Computed values

According to LDA, InGaAl2O6 (R3) (+1.5% uniaxial strain along [11-20]) has a mean electron effective mass of 0.31 m_e.
At the PBE level, the indium aluminum oxide InAlO$_3$ (R32, #155) (-2.25% biaxial strain in the (11-20) plane, other dimensions held) shows a mean electron effective mass of 0.27 m_e.
At the PBE+D3 level, ordered Ge$_{0.2}$Si$_{0.8}$C (P3m1, #156) (+0.5% biaxial strain in the (0001) plane) shows a mean electron effective mass of 0.34 m_e.
According to LDA, ScBN$_2$ (P3m1, #156) (on the lattice of AlBN2) has a mean electron effective mass of 0.87 m_e.
At the PBEsol level, a 2D sheet of Hf$_3$S$_4$Se$_2$ (+1.5% biaxial strain in its plane) (remark: doubtful) shows a mean electron effective mass of 0.44 m_e.
According to PBE, phenacite-type Ge$_3$N$_4$ (+0.8% uniaxial strain along [0001]) has a mean electron effective mass of 0.23 m_e.
According to LDA, Ga4AlP2As3 (R3m) (+0.5% biaxial strain in the (0001) plane) has a mean electron effective mass of 0.08 m_e.
According to PBEsol, LiBF4 (Cmcm) has a mean electron effective mass of 0.71 m_e.
At the PBE level, the indium aluminum phosphide In$_2$AlP$_3$ (P3m1, #156) shows a mean electron effective mass of 0.09 m_e.
According to rSCAN, a 2D sheet of chromium molybdenum oxide CrMoO$_6$ has a mean electron effective mass of 1.06 m_e.
According to PBE, the hafnium molybdenum oxide HfMoO$_5$ (Pmn2$_1$, #31) has a mean electron effective mass of 1.12 m_e.
According to WC, the lanthanum niobium oxide LaNbO$_4$ (P$\bar{4}$m2, #115) (remark: doubtful) has a mean electron effective mass of 0.67 m_e.
At the PBE+U level, VF2 (P42/mnm) shows a mean electron effective mass of 0.54 m_e.
According to LDA, hexagonal BN (-1.5% biaxial strain in the (0001) plane) has a mean electron effective mass of 0.51 m_e.
At the LAK level, ordered AlSb$_{0.75}$As$_{0.25}$ (P$\bar{4}$3m, #215) shows a mean electron effective mass of 0.19 m_e.
According to PBEsol, SiC (P3m1, #156) (+1% uniaxial strain along [0001]) has a mean electron effective mass of 0.35 m_e. Experiment gives unstrained SiC (alpha, wurtzite, P63mc) an electron mass of 0.6 m_e (300 K).
According to PBE+D3(BJ), ZnAl$_2$SiO$_6$ (P$\bar{3}$m1, #164) (at 3 GPa) has a mean electron effective mass of 0.43 m_e.
According to PBE, a 2D sheet of ordered BaSn$_{0.5}$Ge$_{0.5}$S$_2$ has a mean electron effective mass of 0.30 m_e.
According to PBEsol+D3, the magnesium tin oxide MgSnO$_2$ (P4mm, #99) has a mean electron effective mass of 0.47 m_e.
At the PBE level, a sheet of YCl3 (remark: doubtful) shows a mean electron effective mass of 2.95 m_e.
At the PBEsol level, the scandium indium aluminum oxide ScIn$_2$AlO$_6$ (R3, #146) (+1% uniaxial strain along [0001]) shows a mean electron effective mass of 0.32 m_e.
According to r2SCAN, Sn2Ge3SiN8 (Cm) has a mean electron effective mass of 0.19 m_e.
At the PBE level, ordered Mg$_{0.25}$Cd$_{0.5}$Zn$_{0.25}$O (P3m1, #156) shows a mean electron effective mass of 0.11 m_e.
At the LAK level, ordered Sn$_{0.5}$Si$_{0.5}$O$_2$ (P$\bar{6}$m2, #187) (on the lattice of GeSiO4) shows a mean electron effective mass of 0.63 m_e.